Computed values

Within r²SCAN+D3(BJ), cubic copper(III) oxide (No. 224) is found to have a volume of 10 Å3/atom. Within PBE, Cr4GaAlC2 (P-6m2) (+1% biaxial strain in the (0001) plane) is found to have a volume of 11 Å3/atom.